With r²SCAN, we obtain for tetragonal BaZr4Tc3Sb (I4/mmm) a G-modulus of 39 GPa and a Young's modulus E of 97 GPa. With the study of adsorption in HSE06 (starting from r2SCAN's structures), we obtain for the (001) face of orthorhombic MgTi4C2N3 (Immm) a HSE06 ΔE_ads(H) of -0.25 eV, a HSE06 ΔE_ads(Cl) of -0.94 eV and a HSE06 adsorption energy of H relative to that of Cl of 0.68 eV. With a learned potential, on a structure that the potential relaxed and DFT didn't, we obtain for monoclinic NaCd15Zn16Te31F (Cm) a MLIP-relaxed volume (no DFT relaxation) of 30.64 Å^3/atom, a MLIP formation energy (MLIP-relaxed structure, no DFT relaxation) of -0.589 eV per atom and a ΔE_MLIP vs. competing phases (MLIP-relaxed, not DFT-relaxed) of 45 meV/atom. Calculations on KNa2Y3Hg4 (P4/nmm) with r2SCAN+rVV10 yield a bulk modulus B of 11 GPa.